First-principles data

When a single interstitial Rh atom in a-Si3N4 (charge +2, Fermi level at mid-gap, mean over cells' lowest sites) is calculated with PBEsol on r2SCAN geometries (remark: not checked against measurements; a learned potential made the glass; the guest binds to a flaw of the glass in some cells), the E_sol vs. bulk Rh is 3.34 eV and the E_sol (ref. free Rh atom) is -3.34 eV.
We ran rev-vdW-DF2 on r2SCAN+rVV10 geometries on one H2 molecule in amorphous SiO2 of ordinary density, built by bond switching (at one cell's lowest site, centred 2.81 Å from the nearest atom of the undisturbed glass, closest contact H to O 2.57 Å) (remark: not checked against measurements; the glass is a bond-switching model) and found that its E_sol (vs. free gas, < 0 if bound) is -0.09 eV.
When a single extra Ru atom in B- and P-containing silicate glass (BPSG) with 3 B and 2 P per 14 Si (charge -1, Fermi level at mid-gap, mean over cells' lowest sites) is calculated with PBEsol on r2SCAN geometries (remark: not checked against measurements; the glass is a bond-switching model), the E_sol vs. bulk Ru is 5.64 eV and the E_sol (ref. free Ru atom) is -2.13 eV.
When one H2 molecule in OSG (SiCOH) with one methyl group per Si atom (modeled as Si22C22O33H66) (at one cell's lowest site, centred 2.39 Å from the nearest atom of the undisturbed glass, closest contact H to H 2.47 Å) is calculated with rev-vdW-DF2 on r2SCAN+rVV10 geometries (remark: not checked against measurements; the glass is a bond-switching model), the E_sol (vs. free gas, < 0 if bound) is -0.13 eV.